Fe8Pt (I4/mmm), neutral Pt-on-Fe antisite (next to 13 Fe and 1 Pt), 27-atom cell; DFT-r2SCAN; density of states within about 0.4 eV of the Fermi energy: 0.512 states/eV per atom; spin polarization around the Fermi energy: -50.00 %; total magnetic moment per cell: 65.66 μ_B; highest spin magnetic moment among all atomic sites: 2.952 μ_B
Ni2MoSi3 (R3m, no. 160), point defect Ga_Si (site 2 of 3), 1 in every 12 substituted; DFT-PBEsol; density of states within about 0.4 eV of the Fermi energy: 0.475 states/eV per atom
Zr2S3 (R-3, no. 148), point defect V_Zr^{×} (site 1 of 3), 40-atom supercell; DFT-PBEsol; density of states within about 0.4 eV of the Fermi energy: 0.402 states/eV per atom
Zr6HfSc (Amm2, no. 38), point defect Sc_Zr^{×} (site 2 of 4), 32-atom supercell; DFT-PBEsol; density of states within about 0.4 eV of the Fermi energy: 0.987 states/eV per atom